Calculated properties

Calculations on PtAl₅ (I4/mcm) with DFT-PBEsol yield a V/N of 16.7 Å^3/atom.